Simulation summary

At the r²SCAN+rVV10 level, orthorhombic Se2Si shows an electron occupation of the 3p subshell per silicon atom of 2.2, an electron occupation of the 4p subshell per selenium atom of 4.4 and a barycentre of the filled part of the Se 4p band referenced to the valence band edge E_v of -2.46 eV.